DFT results

Hf2Ir6B (#225) by LAK => calculated energy gap 0.00 eV
Fe11Si (Cmmm), (010) surface, 11.8 Å film by r2SCAN meta-GGA => net magnetization 2.39 μB/atom
Ti6FeGe2 (P-62m), neutral Ge vacancy, 27-atom cell, from the pure elements by HSE06 hybrid DFT (remark: doubtful: it includes the strain energy of another functional's geometry) => formation energy E_f 3.83 eV
BaRh2Zn(11-20) slab (#160), 6.6 Å thick by HSE06 hybrid DFT (remark: doubtful: it includes the strain energy of another functional's geometry) => surface formation energy 1.10 J m-2
RuSn2 (I4/mcm), (100) surface, 12.7 Å film by r2SCAN+SOC => N(E) within ~0.2 eV of E_F 0.690 states/eV per atom
Ba2CaS3 (#164), lanthanum atom occupying a barium lattice site (La_Ba), 25% La doping by r2SCAN meta-GGA => lattice parameter a 4.280 Å, c 10.65 Å, average distance from the dopant site to its 6 nearest neighbors 2.972 Å, volumetric strain based on volume per atom -4.852 %
InAl3As3Sb (P3m1), (11-20) surface, 8.3 Å film by PET-OMat-S (machine-learned potential) => surface formation energy 0.47 J m-2
Mg3Pd3Ga2 (Cmcm) by GGA-PBEsol => N(E) within ~0.4 eV of E_F 0.349 states/eV per atom, arithmetic mean of the Voigt and Reuss shear moduli 22.20 GPa, Young's modulus (Voigt–Reuss–Hill average) 61.46 GPa, Poisson's ratio (Hill) 0.385, v_L (polycrystal) 4.248 km/s, transverse elastic wave velocity in the polycrystal 1.840 km/s
PdTe2O5 (#15) by r2SCAN meta-GGA => lattice parameter a 12.52 Å, unit cell dimension b 5.482 Å, c 7.559 Å
Pd8ON15 (#1), two widely spaced dopants by PET-MAD-S 1.6 (machine-learned potential) => energy change ΔE on forming the pair from isolated defects 0.000 eV
FeCoNi3(001) slab (#63), 3.5 Å thick by r2SCAN meta-GGA => net magnetization 1.51 μB/atom
Hf2Zr2O (P4/mmm), neutral Hf vacancy (14-fold site), 40-atom cell by r2SCAN+SOC => N(E) within ~0.4 eV of E_F 0.773 states/eV per atom
Ti2BN (#63), neutral nitrogen vacancy defect (Vac_N), pure-element reservoirs, 32-atom supercell by GGA-PBEsol => formation energy E_f 3.75 eV
Ti4ZnGeC2(11-20) slab (#187), 4.6 Å thick by HSE06 hybrid DFT => workfunction 3.42 eV
Bi2Sb4SeTe8 (C2/m) by r2SCAN+D3(BJ) => harmonic mean of the directional hole effective masses 0.117 m_0
Ta4W3Mo4 (#12), neutral tantalum on the molybdenum site (Ta_Mo) (next to 3 Mo, 2 Ta and 3 W), calculated in a cell of 44 atoms by r2SCAN+D3(BJ)-ATM => N(E) within ~0.4 eV of E_F 0.540 states/eV per atom
Mg2Pb5S4Se3 (#160) by HSE06 hybrid DFT => lattice parameter a 4.119 Å, c 71.89 Å
TiAu2 (#139), aluminum atom occupying a gold lattice site (Al_Au), site fraction 1/18 by GGA-PBEsol => N(E) within ~0.4 eV of E_F 0.808 states/eV per atom, spin polarisation near the Fermi level 23.05 %, total magnetic moment per cell 3.97 μB, largest atomic spin magnetic moment 0.486 μB
Mg2Si (P-62m), (10-10) surface, 6.1 Å film by DFT-LDA (remark: doubtful: it includes the strain energy of another functional's geometry) => surface formation energy 1.02 J m-2
Zr5Mo (P-1) by GGA-PBEsol => V/N 20.8 Å³ per atom
MgZrPd2(110) slab (#225), 4.6 Å thick by r2SCAN+D3(BJ)-ATM => N(E) within ~0.2 eV of E_F 0.804 states/eV per atom
Ca4In2O (#141), lead atom occupying a calcium lattice site (Pb_Ca) (13-fold site), site fraction 1/16 by SG4 (remark: doubtful: it includes the strain energy of another functional's geometry) => energy of substitution 0.96 eV
CaAs2(010) slab (#62), 9.4 Å thick by GGA-PBEsol => ionization energy 4.04 eV
Zr2S3 (P-31c), neutral Zr vacancy (site 1 of 3), 40-atom cell by HSE06 hybrid DFT => N(E) within ~0.4 eV of E_F 0.278 states/eV per atom